formula, space group, system, method, remark, result, expt.
Cl6In2RbSc, R3, -, mBEEF, doubtful: it includes the strain energy of another functional's geometry, heat of formation -1.79 eV/atom, -
Ag2CdS4Zr, I-42m, (100) in-plane biaxial strain of -1%, HSE, without LO-TO splitting, highest optical phonon frequency at Γ 367 cm^-1, -
AgTl3As2Se2, P-4m2, -, GGA-PBEsol, -, softest optical mode frequency at q = 0 (negative if unstable) 23.37 cm^-1, -
BaCaS2, R-3m, (0001) in-plane biaxial strain of +1.6%, LAK, -, calculated E_g^dir 3.157 eV, -
Al8NiRh3, Pm-3m, -, HSE, -, mean atomic volume 16.1 Å³ per atom, -
Sr2SnGaSi, Pm, -, HSE, -, calculated electronic band gap 0.00 eV, -
LaAlTe2, Pm, -3.6% uniaxial strain along [001], r²SCAN, -, mean atomic volume 29.3 Å³ per atom, -
Ag2S2Se2SiZn, C2, -, r2SCAN+SOC, -, heat of formation -0.52 eV/atom, -
antimony, C2/m, -, rVV10, -, calculated electronic band gap 0.00 eV, Sb (amorphous): band gap 0.1 eV
Mo2NbReSe8, Pmm2, +3% biaxial (010) strain at constant perpendicular cell length, r2SCAN+rVV10, -, mean nearest-neighbour (NN) spacing 2.548 Å; minimum distance from Nb to its nearest neighbors 2.590 Å; longest Nb bond length in the first coordination shell 2.597 Å, -
GaAl4N2P3, I-4m2, -0.8% biaxial strain in the (001) plane, PET-OMat-S (machine-learned potential), -, energy difference ΔE with respect to the unstrained lattice 0.896 meV atom⁻¹; average in-plane stress (σ_xx + σ_yy)/2 (tensile > 0) -1.147 GPa, -
zinc silicon nitride, I-42d, -, HISS, -, "C13 183.5 GPa; C33 332.9 GPa; C44 200.2 GPa; polycrystalline Poisson's ratio ν (Hill average) 0.251; speed of sound (longitudinal, polycrystalline) 9.133 km s⁻¹; transverse elastic wave velocity in the polycrystal 5.267 km s⁻¹", -
Co2Si, Fm-3m, +1% biaxial strain in the (001) plane, GGA-PBEsol, -, softest optical mode frequency at q = 0 (negative if unstable) 236.7 cm^-1, -
As3Ga4P, I-42m, -, DFT-LDA, -, mean atomic volume 21.4 Å³ per atom, -
Nb2O11W2, R-3m, -, GGA-PBEsol, -, harmonic average of the effective mass of holes over crystal directions 2.359 m_e, -
Mg2Mn3O8, P63mc, -, GGA-PBEsol, "doubtful: the cells may differ in a second way, such as a distortion that only some of them made, so their differences needn't come from the stated change", heat of formation -2.08 eV/atom, -
InIr2Ta, I4/mmm, -, PET-OMAD-S (machine-learned potential), -, "C44 107.6 GPa; polycrystalline Poisson's ratio ν (Hill average) 0.316; speed of sound (longitudinal, polycrystalline) 4.700 km s⁻¹; transverse elastic wave velocity in the polycrystal 2.439 km s⁻¹; θ_D from elastic constants 322.7 K", -
P2YZr, C2/m, -, vdW-DF-cx, -, calculated electronic band gap 0.00 eV, -
magnesium boron nitride, P4/mmm, -, r²SCAN, without LO-TO splitting, highest optical phonon frequency at Γ 1777 cm^-1, -
TaRh, Pnma, -, GGA-PBEsol, -, K_0 242 GPa, -
Sr2YFeO6, Fm-3m, -, HSE, not the ground state, heat of formation -2.47 eV/atom, -
N6Ta2VZr3, P-6m2, -, PET-OMat-S (machine-learned potential), -, "C44 68.47 GPa; polycrystalline Poisson's ratio ν (Hill average) 0.315; speed of sound (longitudinal, polycrystalline) 6.644 km s⁻¹; transverse elastic wave velocity in the polycrystal 3.450 km s⁻¹; θ_D from elastic constants 515.9 K", -
BrCaCl5MgTl2, P1, -, PET-MAD-S 1.6 (machine-learned potential), doubtful, mean atomic volume 27.5 Å³ per atom, -
Al3As6Ga2Tl, P3m1, -, GFN1-xTB (tight binding), -, softest optical mode frequency at q = 0 (negative if unstable) 13.01 cm^-1, -
Au3Cs3P2, R-3m, -, v2-sregTM, -, harmonic average of the effective mass of holes over crystal directions 0.667 m_e, -
AsCuFSr, P4/nmm, [100]–[001] shear strain: +3.38%, HSE, -, DOS within ~0.2 eV of E_F 0.298 states/eV per atom; energy difference ΔE with respect to the unstrained lattice 2.569 meV atom⁻¹; stress in shear 1.332 GPa, -
C2GeW4Zn, P-6m2, -, rSCAN, -, mean atomic volume 13.2 Å³ per atom, -
LaEu3Fe4C4, I4mm, -, MACE-MPA-0 (machine-learned potential), doubtful: it relaxed to a cell whose proportions differ from the given one's by over 8%, Voigt–Reuss–Hill shear modulus 39.20 GPa; VRH-averaged elastic modulus E 100.2 GPa; C11 159.5 GPa; C12 34.19 GPa; C13 43.67 GPa; C33 119.9 GPa, -
CdS2Se2Zn3, R3m, -, GGA-PBEsol, -, heat of formation -0.67 eV/atom, -
HfK2MgTe4, I-42m, -, PET-OMAD-S (machine-learned potential), -, K_0 19 GPa, -
AlHf2Rh6Sc3, Immm, -3.6% biaxial (010) strain at constant perpendicular cell length, GGA-PBEsol, -, softest optical mode frequency at q = 0 (negative if unstable) 99.35 cm^-1, -
Ba2GeSe6Si, C2, -, HISS, -, K_0 26 GPa, -